Formula & Symmetry & Method & Polycrystalline longitudinal sound velocity [km/s] & Polycrystalline transverse sound velocity [km/s] & Debye temperature (elastic) [K] & lab value \\
\hline
TaNb5 & F-43m, No. 216 & HSE06 & 5.199 & 2.333 & 296.5 & - \\
KRuPb2O6 & P21/c, No. 14 & PBEsol & 3.720 & 1.952 & 265.1 & - \\
Sn2GeTe3Se & Cm, No. 8 & LDA & 3.071 & 1.581 & 171.9 & - \\
C & Fd-3m, No. 227 & PET-OMAD-S (machine-learned potential) & 17.21 & 11.51 & 2108 & longitudinal speed of sound 18000 m/s (diamond), transverse speed of sound 12.8 km/s (diamond), Debye temperature 1860 K (diamond) \\
Ta2VFe & Fm-3m, No. 225 & MACE-MPA-0 (machine-learned potential) & 4.932 & 2.307 & 313.0 & - \\
BeZn3Se4 & P-43m, No. 215 & AM05+U & 4.593 & 2.538 & 307.6 & - \\
Sn4SiCGe4 & P1 & PET-MAD-S 1.6 (machine-learned potential) & 4.652 & 2.669 & 306.2 & - \\
In2Al3PAs4 & Cm & PBEsol & 5.099 & 2.818 & 323.1 & - \\
B2Al3In3Sb4As4 & C2, No. 5 & PET-OMat-S (machine-learned potential) & 4.437 & 2.449 & 274.8 & - \\
In6AlGa3P2As8 & C2 & MACE-MPA-0 (machine-learned potential) & 4.326 & 2.268 & 253.0 & - \\
SrLaAgIn & F-43m, No. 216 & SevenNet-l3i5 (machine-learned potential) & 3.160 & 1.582 & 168.1 & - \\
Sc4Pb5Ge3 & Cm & PBEsol & 3.552 & 1.914 & 225.3 & - \\
MgNi5 & Cmmm, No. 65 & PBEsol & 6.011 & 3.258 & 484.1 & - \\
Co3NiCu2 & Pm, No. 6 & r2SCAN & 5.526 & 2.775 & 416.3 & - \\
Fe3Al & Immm & PBEsol & 6.511 & 3.480 & 515.0 & - \\
NbMo & Fd-3m, No. 227 & PET-OMat-S (machine-learned potential) & 5.615 & 2.561 & 334.9 & Nb0.5Mo0.5 (alloy, bcc, Im-3m): Debye temperature 380 K (calorimetric) \\